Simulation summary

CaRhZn (Pnma, no. 62)
functional: DFT-r2SCAN
permittivity at 633 nm (ε1): -3.2
permittivity at 633 nm (ε2): 18

Sr₂Au₃Al (Fmmm, no. 69)
functional: DFT-r2SCAN
permittivity at 633 nm (ε1): -9.3
permittivity at 633 nm (ε2): 12

Ca₃Mg (P6₃/mmc, no. 194)
functional: DFT-r2SCAN
permittivity at 633 nm (ε1): -8.0
permittivity at 633 nm (ε2): 3.9

SrIrGa₃ (Cmcm, no. 63)
functional: DFT-r2SCAN
permittivity at 633 nm (ε1): -5.2
permittivity at 633 nm (ε2): 25

LaIrPdSn2 (P4/nmm)
functional: DFT-r2SCAN
permittivity at 633 nm (ε1): -3.0
permittivity at 633 nm (ε2): 9.7

BaMg₃Rh₂ (P6/mmm, no. 191)
functional: DFT-r2SCAN
permittivity at 633 nm (ε1): 2.1
permittivity at 633 nm (ε2): 10

Y₂Zr₃Ni₂ (C2/m, no. 12)
functional: DFT-r2SCAN
permittivity at 633 nm (ε1): -1.0
permittivity at 633 nm (ε2): 20

Y₂PdSi₃ (P6/mmm, no. 191)
functional: DFT-r2SCAN
permittivity at 633 nm (ε1): 7.2
permittivity at 633 nm (ε2): 24

Sc₄GeSbTe₂ (P2/m, no. 10)
functional: DFT-r2SCAN
permittivity at 633 nm (ε1): 6.6
permittivity at 633 nm (ε2): 14

NiPd₅As₄ (C2/m, no. 12)
functional: DFT-r2SCAN
permittivity at 633 nm (ε1): -8.9
permittivity at 633 nm (ε2): 17

BiSnSe (Cm, no. 8)
functional: r2SCAN+rVV10
permittivity at 633 nm (ε1): 11
permittivity at 633 nm (ε2): 24

ScHf₂Rh₃ (P4/mmm, no. 123)
functional: DFT-r2SCAN
permittivity at 633 nm (ε1): -3.5
permittivity at 633 nm (ε2): 11

Mg4Pd5Ga (P4/mmm)
functional: DFT-r2SCAN
permittivity at 633 nm (ε1): -9.7
permittivity at 633 nm (ε2): 8.0

Sc2AuGa (P4/mmm)
functional: DFT-r2SCAN
permittivity at 633 nm (ε1): 2.5
permittivity at 633 nm (ε2): 14

LaRhGa2 (Cmmm)
functional: DFT-r2SCAN
permittivity at 633 nm (ε1): -3.0
permittivity at 633 nm (ε2): 14

Cu₂RhSe₄ (P2/m, no. 10)
functional: DFT-r2SCAN
permittivity at 633 nm (ε1): 8.9
permittivity at 633 nm (ε2): 12

SrCaZn₂ (P4/mmm, no. 123)
functional: DFT-r2SCAN
permittivity at 633 nm (ε1): -4.7
permittivity at 633 nm (ε2): 13

AgAu₂Sn₂ (Immm, no. 71)
functional: DFT-r2SCAN
permittivity at 633 nm (ε1): -25
permittivity at 633 nm (ε2): 16

Nb2IrB2 (P4/mbm)
functional: DFT-r2SCAN
permittivity at 633 nm (ε1): 9.5
permittivity at 633 nm (ε2): 23

Nb₂BS (P6₃/mmc, no. 194)
functional: DFT-r2SCAN
permittivity at 633 nm (ε1): 0.71
permittivity at 633 nm (ε2): 13

Ta₂VRh (Ama2, no. 40)
functional: DFT-r2SCAN
permittivity at 633 nm (ε1): -4.3
permittivity at 633 nm (ε2): 42

Ti₃GaH (Pm3̄m, no. 221)
functional: DFT-r2SCAN
permittivity at 633 nm (ε1): -3.1
permittivity at 633 nm (ε2): 17

TaNbAu (P2₁/m, no. 11)
functional: DFT-r2SCAN
permittivity at 633 nm (ε1): -4.2
permittivity at 633 nm (ε2): 24

CaAuSb (R3m)
functional: r2SCAN+rVV10
permittivity at 633 nm (ε1): 10
permittivity at 633 nm (ε2): 15

ScIr4Al3 (P4/mmm)
functional: DFT-r2SCAN
permittivity at 633 nm (ε1): 8.0
permittivity at 633 nm (ε2): 14

Mg2InN (P63/mmc)
functional: DFT-r2SCAN
permittivity at 633 nm (ε1): -7.2
permittivity at 633 nm (ε2): 3.8

Sc₂TaRh₉ (P4/mmm, no. 123)
functional: DFT-r2SCAN
permittivity at 633 nm (ε1): -12
permittivity at 633 nm (ε2): 24

ScAuIn2 (I4/mmm)
functional: DFT-r2SCAN
permittivity at 633 nm (ε1): -14
permittivity at 633 nm (ε2): 25

LaMoB₃ (P2₁/m, no. 11)
functional: DFT-r2SCAN
permittivity at 633 nm (ε1): -0.09
permittivity at 633 nm (ε2): 19

Nb6NiIr (Pm-3)
functional: DFT-r2SCAN
permittivity at 633 nm (ε1): -6.4
permittivity at 633 nm (ε2): 38

SrMg₁₁Rh (C2/m, no. 12)
functional: DFT-r2SCAN
permittivity at 633 nm (ε1): -15
permittivity at 633 nm (ε2): 14

MgRhPt₂ (Cmmm, no. 65)
functional: DFT-r2SCAN
permittivity at 633 nm (ε1): -16
permittivity at 633 nm (ε2): 17